DFT results

amorphous Al2O3 on amorphous InGa3Zn2O8, In atom (bonded to 7 O at 2.19 to 2.47 Å; bonded to the added O; 5.4 Å into the amorphous InGa3Zn2O8 from the other interface) at interstitial O (charge -2; 6.5 Å into the amorphous InGa3Zn2O8 from the interface) in a stack
functional: hybrid DFT (HSE06)
remark: one small model of the interface; includes a wider rearrangement of the stack; atoms move off their sites
IAO atomic charge of indium in the electronic ground state: 1.21 e

amorphous HfO2 on amorphous In2O3, In atom (bonded to 5 O at 2.07 to 2.43 Å; 2.5 Å from the defect's centre; 3.1 Å into the amorphous In2O3 from the interface) at an O vacancy (charge +2; 1.3 Å into the amorphous In2O3 from the interface) in a stack
functional: hybrid DFT (HSE06)
remark: one small model of the interface; includes a wider rearrangement of the stack
IAO atomic charge of indium in the electronic ground state: 1.21 e